r²SCAN gives Au1 Ge1 Li1 S2 Se2 Sr1 in P1 (remark: doubtful: the cell and its end members may not have kept one structure) a ΔE_mix vs. C2 SrLi2GeS2Se2 and C2 SrAu2GeS2Se2 of 26.09 meV/atom.